Calculated properties

| formula | system | functional | remark | zirconium 3d5/2 ionisation energy referred to the adsorbate-free surface's vacuum level after calibration against a single measured line [eV] |
|---|---|---|---|---|
| hydroxylated (-111) surface of monoclinic ZrO2 with 4.5 bridging OH groups per nm² | surface Zr atom (bonded to 6 O, and to N of the adsorbate; 1.5 Å below the adsorbate-free surface's top heavy atom; one of 2 alike) beside the adsorbed product of the step O-H* + ZrCp(NMe2)3 → O-Zr(C5H5)(NMe2)2* + HNMe2, surface coverage 0.75 nm⁻² | r²SCAN ΔSCF on r²SCAN+rVV10 geometries | its lab check passed, but had no case like this; its calibration, in a metal, may not carry over; the product may have lower forms; less sure for a transition metal in a compound | 186.05 |